DFT results

Q: What does r2SCAN+rVV10 give for the reaction Mo(NMe2)4 → C8H23MoN4* + H* (by C-H scission; Mo(NMe2)4 = tetrakis(dimethylamido)molybdenum) on Mo (110), bare (slab cell with a surface area of 1.12 nm²) (remark: this method missed its lab check on barriers; other bonds change too)?
A: The transition-state energy relative to the separated reactants is -3.94 eV.